First-principles data

Al substituting for Sc at the Σ5 (310)[001] symmetric tilt grain boundary in L1_2-Al3Sc, lowest-energy site, one antisite per 1.06 nm² by DFT (r2SCAN) => d_min(Al-Al) from the antisite atom 2.85 Å, nearest-neighbor Al-Sc distance from the antisite atom 3.16 Å, Al antisite Bader charge 0.17 e, Voronoi volume at the Al antisite site 20.5 Å3
Al substituting for Ni at the NiAl(110)/Si-terminated 3C-SiC(111) coincidence interface, minimum-energy site, 1 antisite/1.16 nm², supercell matching 10:14 surface cells, rotation θ = 10.9°, ε(SiC) = 1.4%, -0.6% by DFT (r2SCAN) (remark: an idealized interface, with no sites tried inside the SiC) => d_min(Al-Al) from the antisite atom 2.56 Å, nearest-neighbor Al-Ni distance from the antisite atom 2.59 Å, nearest-neighbor Al-Si distance from the antisite atom 2.70 Å, nearest-neighbor Al-C distance from the antisite atom 3.17 Å, Hirshfeld local moment of the Al antisite 0.00 μB, Voronoi volume at the Al antisite site 14.3 Å3
Al substituting for Ru at the coincidence interface of RuAl(110) with Ti(0001), most stable site, one antisite atom per 1.26 nm², matched at 10:18 surface cells, rotated by 5.3°, Ti strained by -2.2% and -4.2% by DFT (r2SCAN) (remark: an idealized interface, with no sites tried inside the Ti; a lower structure may exist; a lower, rearranged form isn't counted) => d_min(Al-Al) from the antisite atom 2.69 Å, nearest-neighbor Al-Ru distance from the antisite atom 2.80 Å, Al antisite Bader charge 0.90 e, Voronoi volume at the Al antisite site 14.4 Å3